Calculated properties

compound; symmetry; case; method; result
Fe2Pt3Ni; P2/m; (001) slab, 19.8 Å film; WC; "density of states within about 0.2 eV of the Fermi level 1.038 states/eV per atom; spin polarisation near the Fermi level -57.06 %; largest spin moment on one atom 3.148 μB"
FeB-type TiSi; Pnma; (001) surface, 14.9 Å film; LDA; density of states within about 0.2 eV of the Fermi level 0.700 states/eV per atom